Relaxed structures from a DFT study of a Ge vacancy near the interface of pseudomorphic Ge on Si(001)

They can include metastable forms and reference structures, such as a clean host or a free molecule. Learned potentials proposed many of the starting structures, and made any amorphous part.

A periodic cell (Ge239Si240, charge -1, net moment 1 μB), relaxed in HSE06:
479
Lattice="12.174 12.174 0 -12.174 12.174 0 0 0 33.8162" pbc="T T T"
Ge -0.611 1.825 0.703
Ge 3.043 3.044 0.703
Ge -1.828 5.478 0.703
Ge 1.825 6.696 0.703
Ge -6.698 7.913 0.702
Ge 5.479 7.914 0.703
Ge -3.044 9.131 0.7
Ge 9.13 9.129 0.702
Ge 0.608 10.35 0.702
Ge -7.914 11.564 0.702
Ge 4.26 11.568 0.704
Ge -4.262 12.783 0.7
Ge 7.912 12.784 0.702
Ge -0.608 14.001 0.702
Ge 3.044 15.22 0.705
Ge -5.478 16.436 0.703
Ge 6.694 16.436 0.704
Ge -1.826 17.652 0.704
Ge 1.824 18.868 0.705
Ge 0.608 22.52 0.704
Ge -1.22 3.651 2.169
Ge 2.434 4.87 2.169
Ge 6.088 6.089 2.169
Ge -2.437 7.305 2.167
Ge 1.216 8.524 2.167
Ge -7.306 9.738 2.17
Ge 4.87 9.741 2.168
Ge -3.653 10.957 2.165
Ge 8.521 10.957 2.165
Ge 0 12.175 2.17
Ge 12.172 12.173 2.168
Ge -8.522 13.39 2.167
Ge 3.652 13.395 2.171
Ge -4.869 14.609 2.167
Ge 7.302 14.609 2.17
Ge -1.215 15.826 2.169
Ge 2.434 17.044 2.174
Ge 6.083 18.262 2.169
Ge -2.434 19.479 2.17
Ge 1.216 20.693 2.171
Ge 0.606 4.26 3.628
Ge 4.262 5.48 3.628
Ge -4.265 6.697 3.628
Ge -0.611 7.915 3.627
Ge 3.043 9.133 3.627
Ge -5.476 10.345 3.628
Ge 6.697 10.352 3.628
Ge -1.83 11.569 3.628
Ge 10.345 11.562 3.628
Ge -10.349 12.781 3.627
Ge 1.825 12.789 3.632
Ge -6.695 13.998 3.627
Ge 5.478 14.001 3.636
Ge -3.041 15.216 3.628
Ge 9.127 15.215 3.631
Ge 0.608 16.436 3.636
Ge 4.26 17.652 3.636
Ge -4.259 18.873 3.631
Ge -0.61 20.087 3.636
Ge 3.043 21.299 3.632
Ge 1.216 2.433 5.088
Ge -3.658 4.871 5.088
Ge -0.001 6.09 5.087
Ge 3.652 7.307 5.088
Ge -4.868 8.522 5.096
Ge 7.309 8.53 5.091
Ge -1.223 9.743 5.088
Ge -9.743 10.952 5.089
Ge 2.437 10.962 5.089
Ge -6.083 12.171 5.088
Ge 6.087 12.174 5.097
Ge -2.438 13.392 5.096
Ge 9.733 13.384 5.091
Ge 1.213 14.611 5.102
Ge -7.305 15.824 5.087
Ge 4.867 15.826 5.102
Ge -3.648 17.043 5.088
Ge 0.001 18.262 5.102
Ge 3.655 19.477 5.102
Ge -1.219 21.914 5.097
Ge -0.614 1.82 6.545
Ge 3.04 3.047 6.548
Ge -1.833 5.483 6.544
Ge 1.828 6.692 6.548
Ge 5.482 7.92 6.545
Ge 0.605 10.358 6.542
Ge -7.911 11.556 6.542
Ge -5.474 16.431 6.544
Ge -6.689 7.91 6.565
Ge -3.042 9.13 6.561
Ge 9.13 9.136 6.565
Ge 4.261 11.561 6.56
Ge -4.264 12.784 6.561
Ge 7.912 12.778 6.565
Ge -0.617 14.004 6.565
Ge 3.041 15.216 6.567
Ge 6.697 16.435 6.562
Ge -1.829 17.653 6.562
Ge 1.827 18.872 6.567
Ge 0.607 22.527 6.56
Ge 0 0.007 8.023
Ge -1.223 3.652 7.992
Ge 2.434 4.87 8.015
Ge -6.074 6.086 8.033
Ge -2.423 7.304 8.021
Ge 1.217 8.533 7.994
Ge -7.305 9.741 8.021
Ge 4.868 9.733 8.023
Ge -3.653 10.957 8.025
Ge 8.521 10.957 8.04
Ge -0.001 12.173 8.021
Ge -8.523 13.381 7.994
Ge 3.653 13.386 8.026
Ge -4.883 14.61 8.021
Ge 7.309 14.609 8.025
Ge -1.232 15.827 8.033
Ge 2.434 17.044 8.033
Ge -6.083 18.262 7.992
Ge -2.441 19.479 8.025
Ge 1.215 20.702 8.026
Ge -3.032 3.05 9.479
Ge 0.589 4.256 9.457
Ge 4.279 5.484 9.457
Ge -4.24 6.697 9.497
Ge -0.583 7.908 9.473
Ge -9.133 9.145 9.488
Ge 3.034 9.112 9.472
Ge 6.689 10.337 9.498
Ge -5.484 10.357 9.489
Ge -1.822 11.557 9.489
Ge 10.353 11.577 9.498
Ge -10.34 12.801 9.472
Ge 1.827 12.769 9.488
Ge -6.723 14.006 9.473
Ge 5.483 14 9.486
Ge -3.066 15.217 9.497
Ge 0.601 16.431 9.493
Ge 4.267 17.657 9.493
Ge -4.274 18.864 9.479
Ge -0.615 20.088 9.486
Ge 1.298 2.477 10.932
Ge 0.094 6.105 10.933
Ge 3.57 7.263 10.932
Ge -4.868 8.53 10.947
Ge -1.198 9.724 10.943
Ge 2.443 10.936 10.944
Ge -9.749 10.978 10.944
Ge -6.108 12.19 10.943
Ge -2.438 13.384 10.947
Ge 1.226 14.6 10.948
Ge -7.4 15.809 10.933
Ge 3.642 19.488 10.948
Ge -3.601 4.875 10.961
Ge 7.264 8.492 10.961
Ge 6.102 12.18 10.953
Ge 9.778 13.422 10.961
Ge 4.893 15.831 10.952
Ge -3.705 17.039 10.961
Ge -0.025 18.257 10.952
Ge -1.235 21.908 10.953
Ge -0.53 1.869 12.392
Ge -1.735 5.496 12.392
Ge 5.398 7.871 12.393
Ge -6.713 7.961 12.406
Ge -3.031 9.126 12.407
Ge 9.099 9.112 12.406
Ge 0.657 10.227 12.417
Ge 4.274 11.554 12.407
Ge -7.963 11.687 12.417
Ge -4.275 12.788 12.407
Ge 7.943 12.802 12.406
Ge -0.593 13.953 12.407
Ge 3.06 15.218 12.405
Ge -5.571 16.418 12.392
Ge 6.728 16.462 12.407
Ge -1.86 17.626 12.407
Ge 1.808 18.87 12.405
Ge 0.594 22.534 12.407
Ge 2.894 3.481 12.493
Ge 1.973 6.259 12.493
Ge 1.293 8.304 13.805
Ge -8.599 13.611 13.805
Ge 0.013 0.027 13.866
Ge -0.883 3.766 13.872
Ge 5.751 5.975 13.872
Ge -6.084 6.121 13.861
Ge -2.402 7.299 13.864
Ge 4.855 9.713 13.866
Ge -7.353 9.809 13.854
Ge -3.653 10.957 13.86
Ge 8.521 10.957 13.865
Ge 0.047 12.105 13.854
Ge 3.713 13.402 13.863
Ge -4.905 14.615 13.864
Ge 7.442 14.666 13.869
Ge -1.222 15.793 13.861
Ge 2.434 17.044 13.862
Ge -2.574 19.422 13.869
Ge 1.155 20.686 13.863
Ge -2.827 3.119 15.3
Ge 1.124 4.434 15.321
Ge 3.744 5.306 15.321
Ge -4.242 6.706 15.314
Ge -0.559 7.89 15.317
Ge 3.024 9.082 15.317
Ge 6.686 10.34 15.313
Ge -5.497 10.359 15.315
Ge -1.809 11.555 15.315
Ge 10.356 11.574 15.313
Ge -10.33 12.832 15.317
Ge 1.866 12.776 15.314
Ge -6.747 14.024 15.317
Ge 5.57 14.03 15.311
Ge -3.064 15.208 15.314
Ge 0.603 16.427 15.316
Ge 4.265 17.661 15.316
Ge -4.479 18.794 15.3
Ge -0.702 20.058 15.312
Ge 3.002 21.312 15.314
Ge 1.253 2.482 16.798
Ge -3.609 4.879 16.774
Ge 0.06 6.076 16.798
Ge 3.615 7.259 16.798
Ge -4.87 8.529 16.776
Ge 7.269 8.5 16.775
Ge -1.198 9.723 16.772
Ge 2.441 10.934 16.772
Ge -9.747 10.98 16.772
Ge -6.108 12.191 16.772
Ge 6.103 12.177 16.777
Ge -2.436 13.385 16.776
Ge 9.773 13.414 16.775
Ge 1.224 14.6 16.776
Ge -7.366 15.838 16.798
Ge 4.89 15.833 16.777
Ge -3.697 17.035 16.774
Ge -0.022 18.255 16.777
Ge 3.644 19.488 16.776
Ge -1.235 21.911 16.777
Si -0.587 1.851 18.186
Si -1.791 5.476 18.186
Si -6.696 7.913 18.181
Si 5.455 7.889 18.186
Si -3.035 9.131 18.177
Si 9.11 9.118 18.173
Si 0.612 10.354 18.191
Si -7.918 11.56 18.191
Si 4.266 11.561 18.176
Si -4.271 12.783 18.177
Si 7.931 12.796 18.173
Si -0.61 14.001 18.181
Si 3.054 15.216 18.176
Si -5.515 16.438 18.186
Si 6.724 16.435 18.174
Si -1.856 17.652 18.174
Si 1.814 18.872 18.176
Si 0.602 22.527 18.175
Si 1.814 6.735 18.254
Si -9.12 15.179 18.254
Si 0.006 0.008 19.531
Si -6.075 6.085 19.528
Si -2.419 7.307 19.532
Si -7.304 9.735 19.539
Si 4.861 9.732 19.531
Si -3.653 10.957 19.53
Si 8.521 10.957 19.524
Si -0.002 12.179 19.539
Si 3.654 13.387 19.531
Si -4.888 14.607 19.532
Si 7.312 14.61 19.535
Si -1.231 15.829 19.528
Si 2.434 17.044 19.526
Si -2.444 19.478 19.535
Si 1.214 20.701 19.531
Si -1.213 3.656 19.552
Si 2.434 4.87 19.559
Si 6.081 6.084 19.552
Si 1.21 8.553 19.583
Si -8.516 13.361 19.583
Si -3.042 3.044 20.901
Si 0.61 4.262 20.914
Si 4.258 5.478 20.914
Si -4.251 6.695 20.889
Si -0.617 7.925 20.918
Si 3.048 9.146 20.917
Si -5.475 10.345 20.895
Si 6.693 10.348 20.885
Si -1.831 11.569 20.895
Si 10.349 11.566 20.885
Si -10.354 12.768 20.917
Si 1.827 12.787 20.895
Si -6.689 13.989 20.918
Si 5.48 13.999 20.89
Si -3.055 15.218 20.889
Si 0.603 16.438 20.884
Si 4.265 17.65 20.884
Si -4.264 18.87 20.901
Si -0.612 20.089 20.89
Si 3.041 21.301 20.895
Si 6.086 12.173 22.249
Si 1.214 14.614 22.248
Si 4.869 15.826 22.247
Si -0.001 18.262 22.247
Si 3.654 19.474 22.248
Si -1.218 21.915 22.249
Si 1.215 2.43 22.264
Si -3.652 4.871 22.255
Si -0.003 6.091 22.265
Si 3.652 7.31 22.264
Si -4.865 8.519 22.251
Si 7.303 8.527 22.253
Si -1.227 9.749 22.267
Si -9.742 10.944 22.266
Si 2.436 10.97 22.266
Si -6.079 12.164 22.267
Si -2.441 13.395 22.252
Si 9.739 13.387 22.253
Si -7.303 15.823 22.265
Si -3.654 17.043 22.255
Si -0.612 1.822 23.616
Si -1.829 5.479 23.618
Si 1.825 6.7 23.619
Si -6.695 7.911 23.608
Si 5.48 7.918 23.616
Si -3.049 9.134 23.621
Si 9.13 9.133 23.609
Si 0.607 10.353 23.617
Si -7.913 11.56 23.617
Si 4.264 11.573 23.618
Si -4.257 12.78 23.621
Si 7.912 12.78 23.609
Si -0.611 14.003 23.608
Si -9.131 15.214 23.619
Si 3.042 15.22 23.607
Si -5.477 16.435 23.618
Si 6.693 16.436 23.609
Si -1.825 17.652 23.609
Si 1.826 18.868 23.607
Si 0.604 22.515 23.618
Si -1.22 3.651 24.972
Si 2.434 4.87 24.973
Si -6.088 6.087 24.968
Si 6.088 6.089 24.972
Si -2.437 7.306 24.974
Si 1.216 8.526 24.974
Si -7.304 9.735 24.971
Si 4.87 9.744 24.973
Si -3.653 10.957 24.98
Si 8.521 10.957 24.97
Si -0.002 12.179 24.971
Si 12.172 12.17 24.973
Si -8.522 13.388 24.974
Si 3.652 13.398 24.971
Si -4.869 14.608 24.974
Si 7.303 14.609 24.966
Si -1.218 15.827 24.968
Si 2.434 17.044 24.967
Si -2.435 19.479 24.966
Si 1.215 20.69 24.971
Si 0.607 4.26 26.329
Si 4.261 5.479 26.329
Si -4.264 6.696 26.329
Si -0.61 7.915 26.331
Si 3.043 9.133 26.33
Si -5.481 10.348 26.333
Si 6.696 10.35 26.33
Si -1.825 11.566 26.333
Si 10.346 11.564 26.33
Si -10.349 12.781 26.33
Si 1.826 12.786 26.327
Si -6.696 13.999 26.331
Si 5.479 14.004 26.328
Si -3.042 15.218 26.329
Si 9.127 15.217 26.328
Si 0.608 16.435 26.326
Si 4.26 17.653 26.326
Si -4.26 18.871 26.328
Si -0.611 20.084 26.328
Si 3.042 21.302 26.328
Si 1.216 2.434 27.686
Si -3.654 4.87 27.686
Si -0.001 6.087 27.686
Si 3.652 7.306 27.686
Si -4.871 8.521 27.688
Si 7.305 8.523 27.686
Si -1.217 9.74 27.689
Si -9.74 10.955 27.686
Si 2.434 10.959 27.686
Si -6.089 12.174 27.689
Si 6.087 12.176 27.686
Si -2.435 13.393 27.688
Si 9.737 13.391 27.686
Si 1.217 14.61 27.686
Si -7.305 15.827 27.686
Si 4.87 15.829 27.686
Si -3.652 17.044 27.686
Si -0.002 18.259 27.686
Si 3.651 19.477 27.686
Si -1.219 21.912 27.686
Si -0.61 1.826 29.044
Si 3.042 3.044 29.044
Si -1.827 5.479 29.043
Si 1.826 6.696 29.044
Si -6.698 7.913 29.044
Si 5.478 7.914 29.044
Si -3.044 9.131 29.045
Si 9.13 9.13 29.044
Si 0.61 10.349 29.045
Si -7.916 11.565 29.045
Si 4.261 11.567 29.043
Si -4.262 12.783 29.045
Si 7.912 12.784 29.044
Si -0.608 14.001 29.044
Si 3.043 15.219 29.043
Si -5.479 16.435 29.043
Si 6.695 16.436 29.045
Si -1.827 17.651 29.045
Si 1.825 18.869 29.043
Si 0.607 22.521 29.043
Si -0.001 0 30.401
Si -1.218 3.653 30.401
Si 2.434 4.87 30.402
Si -6.088 6.088 30.403
Si 6.086 6.087 30.401
Si -2.436 7.305 30.402
Si 1.218 8.522 30.402
Si -7.306 9.739 30.402
Si 4.869 9.74 30.401
Si -3.653 10.957 30.402
Si 8.521 10.957 30.402
Si 0 12.175 30.402
Si -8.524 13.392 30.402
Si 3.652 13.393 30.401
Si -4.871 14.609 30.402
Si 7.303 14.61 30.402
Si -1.218 15.826 30.402
Si 2.434 17.044 30.401
Si -2.435 19.478 30.402
Si 1.216 20.695 30.401
Si -3.045 3.045 31.76
Si 0.608 4.261 31.761
Si 4.26 5.479 31.761
Si -4.262 6.696 31.761
Si -0.609 7.913 31.76
Si 3.044 9.131 31.761
Si -5.48 10.348 31.76
Si 6.695 10.349 31.76
Si -1.826 11.566 31.76
Si 10.347 11.565 31.76
Si -10.35 12.783 31.761
Si 1.827 12.784 31.76
Si -6.697 14.001 31.76
Si 5.477 14.002 31.761
Si -3.044 15.218 31.761
Si 0.609 16.435 31.761
Si 4.259 17.653 31.761
Si -4.261 18.869 31.76
Si -0.609 20.086 31.761
Si 3.041 21.304 31.76
Si 1.216 2.435 33.114
Si -3.654 4.87 33.114
Si -0.001 6.087 33.114
Si 3.652 7.305 33.114
Si -4.871 8.522 33.113
Si 7.304 8.522 33.112
Si -1.218 9.74 33.112
Si -9.741 10.956 33.113
Si 2.435 10.958 33.113
Si -6.089 12.174 33.112
Si 6.085 12.175 33.113
Si -2.435 13.392 33.113
Si 9.738 13.392 33.112
Si 1.218 14.609 33.114
Si -7.305 15.827 33.114
Si 4.868 15.828 33.114
Si -3.652 17.044 33.114
Si 0 18.26 33.114
Si 3.649 19.478 33.114
Si -1.218 21.913 33.113
